Computed values

Crystal  System  Theory  Remark  Nuclear quadrupole coupling constant C_Q of ¹⁷O [MHz]  Electric field gradient asymmetry parameter
amorphous-phase InGaZnO4  O atom (bonded to 2 In, 1 Ga and 1 Zn; to 1 In, 1 Ga and 1 Zn without the defect; 2.72 Å from the defect) at interstitial H (charge -1; as H on metal; nearest metals Zn at 1.8 Å, In at 1.8 Å, In at 2.6 Å, In at 3.2 Å and Ga at 3.3 Å)  r²SCAN  such values missed their lab check; a learned potential made the glass; usually not the lowest form at this charge; includes a lasting rearrangement of the glass; the sign means little, as η is near 1  -2.42  0.96